Simulation summary

Crystal	Method	Rms displacement along one axis at 0 K (Ho) [Å]	Rms displacement along one axis at 0 K (Pd) [Å]	Rms displacement along one axis at 0 K (Bi) [Å]
half-Heusler HoPdBi	r²SCAN	0.033	0.039	0.031